Calculated properties

formula; symmetry; case; method; remark; result; measured
WOCl4 adsorbed on W(110); -; -; optB88-vdW//rev-vdW-DF2; "the same calculation in rev-vdW-DF2 missed its lab check; some starts fell apart, so it may be short-lived"; "ΔE_ads (negative for stable adsorption) -4.64 eV; formation energy referenced to solid W and gas-phase HCl, H2O and H2 -6.36 eV"; -
Al0.75Sc0.25N (wurtzite), Si content 6.25% of cation sites, compensating cation vacancies 2.08% of cation sites; -; (0001) film at +2% biaxial strain, one quasi-random Al32Sc12Si3N48 cell; DFT (PBEsol); the same calculation in r2SCAN+rVV10 missed its lab check; squared thickness-mode coupling factor k_t² 31.0 %; -
second transition state for Si–Sn bond cleavage by aqueous F⁻ in the SiGeSn cluster model SiH2(OH)-SnH3; -; "3 further explicit waters, etchant at 1 mol/L, direct path with no adduct; at this point: H transfer"; ωB97M-V/SMD//B3LYP-D4; -; "IAO charge on the central Si atom 1.42 e; partial charge on the leaving tin from intrinsic atomic orbital analysis 0.17 e"; -
Ti5Si3; P63/mcm; (0001) surface, outer planes as cut: Ti3Si3/Ti2/Ti3Si3/Ti2 at depths of 0.0/1.3/2.6/3.8 Å; RPBE//rev-vdW-DF2; not checked against measurements; WF 4.22 eV; Ti5Si3 (P63/mcm): work function = 3.71 eV
B1 tantalum carbide; -; boron interstitial defect, in the lowest form on its migration path; DFT (r2SCAN); "a rival form or path lies close; not checked against measurements"; "algebraically smallest eigenvalue of P_ij, the elastic dipole tensor (positive if the crystal expands) 10.6 eV; middle principal value of the elastic dipole tensor P_ij (positive = expands the crystal) 10.6 eV; highest principal component of the elastic dipole tensor, P_max (positive for expansion of the host) 26.5 eV"; -
amorphous 4:2:3 indium-gallium-zinc oxide; -; "O atom (neighbours In at 2.16 Å (which has 5 O), In at 2.27 Å (5 O), In at 2.29 Å (6 O), In at 2.38 Å (6 O); 2.02 Å from the defect) at an O vacancy (charge +2; the missing O was bonded to 3 In and 1 Ga; nearest metals In at 2.0 Å, In at 2.4 Å, In at 2.7 Å, Ga at 2.9 Å and In at 3.2 Å)"; LAK with a full core hole on r2SCAN geometries; "such values missed their lab check; a learned potential made the glass"; "ΔE_onset (O K-edge XAS, relative to the same atom without the defect) -0.27 eV; shift of the intensity-weighted mean energy of the O K-edge absorption vs. the same atom with the defect absent -0.38 eV"; -
amorphous InGaZnO4 with 6.9 OH per nm²; -; "Si atom (in H3OSi; bonded to 2 H and O, and to O of the surface) of the adsorbed product of the step O-SiH3* + H2O → O-SiH2(OH)* + H2 (earlier: SiH3(NiPr2) binds at O-H and loses NiPr2 as HNiPr2), coverage 0.86 per nm²"; r2SCAN+rVV10; "one small patch, and a learned potential made the glass; the surface is metastable, as it has a lower form; the product may have lower forms"; "min. Si-H bond distance 1.49 Å; maximum Si–H bond length 1.50 Å; r(Si-O) 1.63 Å; distance from adsorbate Si to the bonded surface O atom 1.62 Å; height above the topmost non-hydrogen atom of the adsorbate-free surface -0.2 Å"; -
wurtzite AlN with Sc on 33.3% of the cation sites; -; (0001) film at +3% biaxial strain, one quasi-random Al32Sc16N48 cell, uniform polarization reversal through the layered hexagonal structure; r2SCAN+rVV10; -; "P_s along c (ΔP/2) 85.9 μC/cm2; average anion displacement relative to the cations 0.795 Å; average effective charge carried by an anion during switching -3.15 e"; -
monoclinic zirconia; P21/c, monoclinic; gold interstitial defect, with the pure elements as reservoirs; hybrid DFT (HSE06); "a lower state may be missing; not checked against measurements"; "energy of defect formation with the Fermi level at the gap centre 5.26 eV; most stable charge state with the Fermi level at midgap 1 e; charge-state +3 formation energy (E_F at the VB maximum) -1.88 eV; charge-state +1 formation energy (E_F at the VB maximum) 2.63 eV; charge-state -1 formation energy (E_F at the VB maximum) 10.21 eV"; -
N3≡Ga• dangling bond near the Si3N4/GaN polar-face interfaces; -; 0.6 Å into the GaN from interface 1, the Ga face, (0001), of GaN against Si3N4, total charge 0, reaction: Ga-H → bare Ga + H on a nearby anion; DFT (r2SCAN); "one path at one site in one model; not checked against measurements"; E_FS − E_IS 1.26 eV; -
product complex of the gas-phase ligand exchange Cu(iPr-amd) + SiH2Cl2 → CuCl + SiH2ClN(C(CH3)(NCH(CH3)2))(CH(CH3)2); -; "singlet; iPr-amd: N,N'-diisopropylacetamidinate"; r2SCAN-D4//ωB97X-D3(BJ); not checked against measurements; enthalpy change from the free reactants at 298 K -224.5 kJ/mol; -
the gas-phase dissociative ionization e⁻ + Rh(Me-amd)(CO) → Rh(CO) + Me-amd⁺ (rearranged) + 2 e⁻; -; Me-amd: N,N'-dimethylacetamidinato; ωB97M-V//ωB97X-D3(BJ); not checked against measurements; minimum energy thermochemically required for the reaction at 0 K 11.20 eV; -
gas-phase ion-pair formation e⁻ + Hacnac → CH3NHC(CH3)CHCO⁺ + CH3⁻ + e⁻; -; parent molecule: 4-methylamino-3-penten-2-one; B2GP-PLYP-D3(BJ)//ωB97X-D3(BJ); not checked against measurements; minimum energy thermochemically required for the reaction at 0 K 9.05 eV; -
LiCu2Ge (lithium copper germanide); Fm-3m, cubic; r2SCAN structure; hybrid DFT (HSE06); -; average Fermi velocity 13.2 ×10⁵ m/s; -
gas-phase dissociation HfMeF → HfMe + F; -; -; r2SCAN-D4//ωB97X-D3(BJ); "not checked against measurements; the spin-orbit correction may lower a closed shell slightly too much"; bond strength (BDE, 0 K) 6.95 eV; -
V_O near the a-HfO2/a-In3GaZn2O8 interface; -; 1.2 Å into the amorphous In3GaZn2O8 from interface 1, total charge 0, reaction: the O vacancy + H2 → 2 H on its cations; RPBE + transition-state theory with a kT/h prefactor; "one path at one site in one model; not checked against measurements"; "log10 of the forward rate constant (s⁻¹) from the ZPE-corrected barrier at 125 °C -4.9; log10 of the forward rate constant (s⁻¹) from the ZPE-corrected barrier at 400 °C 2.6; log10(k_reverse [s⁻¹]) at 125 °C, incl. ZPE -5.6; log10(k_reverse [s⁻¹]) at 400 °C, incl. ZPE 2.2"; -
gaseous CO2⁻; -; doublet, anion of: carbon dioxide; ωB97X-D3(BJ); the ion is at best metastable; "charge on the C atom from Hirshfeld population analysis (HPA) -0.14 e; net charge on each O atom from Hirshfeld population analysis -0.43 e; spin population (Hirshfeld) of the carbon atom 0.60; Hirshfeld spin population on each O atom 0.20"; -
gaseous GaCl2(NEtMe); -; name: dichloro(ethylmethylamido)gallium; binary-encounter-Bethe (BEB) theory on Hartree-Fock orbitals with an ωB97M-V threshold; not checked against measurements; "peak total electron-impact ionisation cross-section 18.5 Å²; electron impact energy at maximum σ_ion 76 eV"; -
reaction SiCl2(g) → SiCl(g) + Cl(g); -; -; B2GP-PLYP-D3(BJ)//ωB97X-D3(BJ); not checked against measurements; bond strength (BDE, 0 K) 4.38 eV; -
the reaction CH3CH2CHC* → CH3CHCHC* + H* on Si-terminated ZrSi2(021) (axes c < a < b); -; -; harmonic transition-state theory on RPBE//rev-vdW-DF2; -; "log10 of the forward rate constant in s⁻¹ at 200 °C 2.1; log10 of the forward rate constant in s⁻¹ at 300 °C 3.9; log10 of the forward rate constant in s⁻¹ at 400 °C 5.2; log10 k_b (s⁻¹ per site, unit coverages) at 300 °C 2.2"; -
Pt(MeCp)Me3 adsorbed on bare Cu(111); -; coverage 1.14 per nm², intact; r2SCAN+rVV10; -; "shortest C-Cu bond length between adsorbate and surface 2.62 Å; largest Δd(Pt-C) on adsorption 0.032 Å; largest change in C-C bond length on adsorption 0.011 Å"; -
wurtzite Al0.75Sc0.25N with La on 16.7% of the cation sites; -; (0001) film at 0% biaxial strain, one quasi-random Al28Sc12La8N48 cell; r2SCAN+rVV10; -; "average Born effective charge of Al perpendicular to the c axis 2.66 e; mean transverse (Born) effective charge Z*_T of Al for displacement and polarization along c 2.74 e; average Born effective charge of La perpendicular to the c axis 3.88 e; mean transverse (Born) effective charge Z*_T of La for displacement and polarization along c 3.88 e; average Born effective charge of Sc perpendicular to the c axis 3.10 e; mean transverse (Born) effective charge Z*_T of Sc for displacement and polarization along c 3.33 e"; -
MoF3⁺ formation from gas-phase MoF3Cl (e⁻ + MoF3Cl → MoF3⁺ + Cl + 2e⁻); -; -; ωB97M-V//ωB97X-D3(BJ); not checked against measurements; minimum energy thermochemically required for the reaction at 0 K 12.80 eV; -
polar orthorhombic (Pca21) ZrO2 with Ca on 3.12% of the cation sites and compensating vacancies on 1.56% of the O sites; -; clamped to the polar phase's (111) plane at +3% biaxial strain, in its own lowest orientation, one quasi-random Zr31CaO63 cell; HSE06 on r2SCAN+rVV10 geometries; not checked against measurements; calculated band-gap energy (counting any defect levels) 5.11 eV; -
Y(OH)4(H2O)2⁻ (aq); -; distorted octahedral, singlet; B3LYP-D4/C-PCM with no outer waters; -; largest harmonic wavenumber 3848 cm^-1; -
gaseous SnMe3F; -; -; PBE0-D3(BJ); -; "electric dipole moment 3.24 D; energy of the highest-lying occupied molecular orbital -8.10 eV; calculated energy difference between the LUMO and the HOMO 7.56 eV; zero-point energy (ZPE) 287.9 kJ/mol; S°(298 K) 397 J/(mol K); harmonic vibrational frequency of the most intense IR band 787 cm^-1"; -
the gas-phase dissociative electron attachment e⁻ + ZnFI → ZnI + F⁻; -; -; ωB97M-V//ωB97X-D3(BJ); not checked against measurements; minimum energy thermochemically required for the reaction at 0 K 1.76 eV; -
bare NiAl(110); -; "surface Al atom (bonded to 6 Ni and 4 Al, and to Ga of the adsorbate; level with the adsorbate-free surface's top heavy atom) beside reacted GaEt3 (split into C4H10Ga (on Al and Ni) and C2H5 (on Al and Ni)), coverage 1.08 per nm²"; PBEsol ΔSCF on r2SCAN+rVV10 geometries; "its lab check passed, but had no case like this; other products may be lower"; ΔE_B(Al 2p3/2) relative to the substrate line 0.10 eV; -
polar AbA BcB configuration of parallel bilayer MoS2; -; sites lettered from the bottom, anions in capitals, doped by two symmetric gates, carriers at 300 K, atoms held fixed, steps are vacuum above minus below, each extrapolated to the plane midway between the outermost atoms; rev-vdW-DF2; the same calculation in r2SCAN+rVV10 missed its lab check; step in electrostatic potential with 3×10¹³ excess electrons per cm² -22.8 mV; -
CF4 adsorbed on amorphous Al2O3 with 7.2 F per nm²; -; coverage 0.90 per nm², intact; HSE06-D3//r2SCAN+rVV10; "not checked against measurements; one small patch, and a learned potential made the glass; the surface is metastable, as it has a lower form"; binding energy to the surface (negative if bound) -0.27 eV; -
interstitial Mg impurity in a-Si:H with hydrogen concentration of 10 at.%; -; charge 0, mean over cells; r2SCAN+rVV10 on r2SCAN geometries; "not checked against measurements; a learned potential made the glass; a saddle is unconfirmed; charge or spin leaves the guest in some cells; may be too low, as a lower state was found"; migration energy barrier to a distance of 10 Å, referenced to the lowest site 2.09 eV; -
isolated Co adatom on a pseudomorphic Nb monolayer on Mo(110); -; -; transition-state theory on PBEsol with r2SCAN+rVV10's prefactor; "not checked against measurements; functionals disagree on its spin; the added element's arrangement is assumed"; "Γ_hop per path in the easiest direction at 25 °C 1700 s⁻¹; Γ_hop per path in the easiest direction at 100 °C 110000 s⁻¹; Γ_hop per path in the easiest direction at 250 °C 1.3e+07 s⁻¹; Γ_hop per path in the easiest direction at 400 °C 1.9e+08 s⁻¹"; -